Computed values

Within HSE06 on r²SCAN geometries, an O atom (bonded to 4 Zn; 3.40 Å from the defect) at an O vacancy (charge 0; the missing O was bonded to 2 In and 2 Zn; nearest metals Zn at 1.8 Å, In at 2.2 Å, In at 2.2 Å, Zn at 2.4 Å and Zn at 3.1 Å) in amorphous In-Zn oxide (In:Zn = 1:3) (remark: such values missed their lab check; a learned potential made the glass; it may ionize in a larger cell) is found to have a quadrupole coupling C_Q of ¹⁷O of -2.66 MHz.